Simulation summary

Crystal; Space group; Case; Functional; Ionization potential (IP) [eV]
LaY2LuO6; P3m1; (11-20) surface, 3.7 Å slab; PBEsol; 4.5